DFT results

At the ωB97X-D3(BJ) level, gaseous As(NH2)(OtBu)2⁺ (doublet, cation of: aminobis(tert-butoxy)arsine) shows a lowest Hirshfeld spin population on one tert-butoxo ligand of 0.14 and a highest Hirshfeld spin population on one tert-butoxo ligand of 0.20.